DFT results

Q: What does r2SCAN on r2SCAN+rVV10 geometries give for intact adsorbed SiF2 on hydroxylated α-quartz SiO2(0001) (9.7 geminal OH/nm²) (surface coverage 0.70 nm⁻²)?
A: The vacuum level (VL) shift due to the adsorbate, referenced to the adsorbate-free surface is 0.34 eV.

Task: estimate the r2SCAN on r2SCAN+rVV10 geometries result for the adsorbed product of the step ZrCl4 → ZrCl3* + Cl* on bare monoclinic HfO2(-111) (coverage 0.76 per nm²) (remark: the product may have lower forms).
Answer: vacuum level (VL) shift due to the adsorbate, referenced to the adsorbate-free surface 0.67 eV